Simulation summary

| formula | symmetry | functional | remark | cell volume per atom [Å3/atom] |
|---|---|---|---|---|
| Lu2CuGa8 | P4/mmm | PET-OMat-S (machine-learned potential) | - | 18.3 |
| trigonal WTiS3Se | P3m1, trigonal | GFN1-xTB (tight binding) | doubtful: it relaxed to a cell whose proportions differ from the given one's by over 8% | 17.1 |